GW (G0W0@HSE06) run on CuGePS [R3m] finished: calculated band gap = 0.87 eV
r²SCAN+rVV10 run on La5Si2P2 [Cmce] finished: universal anisotropy index = 0.74
r²SCAN+rVV10 with HSE06 band edges run on chalcopyrite copper indium telluride, native In interstitial (In_i), at the chemical potential limit most favorable to the defect finished: formation energy with Fermi level at valence band top (charge +3) = 1.31 eV, formation energy with Fermi level at valence band top (charge +1) = 1.71 eV, formation energy with Fermi level at valence band top (charge 0) = 2.73 eV
r²SCAN+rVV10 run on Ba5AuBi2O [P4/mmm], recoil-free γ-ray resonance absorption by gold-197 finished: quadrupole splitting (Au) = 3.18 mm/s, field gradient Vzz (Au) = 30.0 ×10²¹ V/m², field gradient's asymmetry (Au) = 0.00
DFT (r2SCAN) run on LiCaPt2Si2 [P-3m1] finished: field gradient's asymmetry (Pt) = 0.00
r²SCAN+SOC run on As2SeS2 [P21/c], free carriers (electrons) finished: Seebeck coefficient at 300 K (doping 1e+21 per cm³) = -12 μV/K
DFT (r2SCAN) run on TiVBi [I4/mmm] (remark: The state that began with all its spins parallel has lost its moments, and lies 58 meV per spin above this order in r2SCAN+rVV10, which is far more than parallel spins do in the model. So its spins don't follow the model, and none of these values can be relied on) finished: Curie Weiss temperature = 933 K
r²SCAN+rVV10 run on PtP2S6 [C2] finished: rms displacement at 298 K (S, a) = 0.095 Å, rms displacement at 298 K (S, b) = 0.096 Å, rms displacement at 298 K (S, c) = 0.118 Å
DFT (r2SCAN) run on Cr2Pd9Au [P4/mmm], recoil-free γ-ray resonance absorption by gold-197 finished: quadrupole splitting (Au) = 0.24 mm/s, field gradient Vzz (Au) = 2.30 ×10²¹ V/m², field gradient's asymmetry (Au) = 0.00
DFT (r2SCAN) run on NbNiAuAl [P4mm] finished: field gradient Vzz (Au) = -6.91 ×10²¹ V/m², field gradient's asymmetry (Au) = 0.00, quadrupole coupling size (Au) = 91.5 MHz, highest NQR line (Au) = 45.7 MHz
r²SCAN+SOC run on MnSbSe2Cl [C2/m] finished: magnetic anisotropy energy = 0.0080 meV per magnetic atom
r²SCAN with HSE06 band edges run on rocksaline MgMoN2, Mo-site Re (Re_Mo) finished: transition level below conduction band (+1/0) = 0.05 eV